Computed values

At the PBEsol level, tetragonal Ir2ZrCa [No. 123] shows a mean density of states in a window of roughly ±0.4 eV centred on EF of 0.362 states/eV per atom.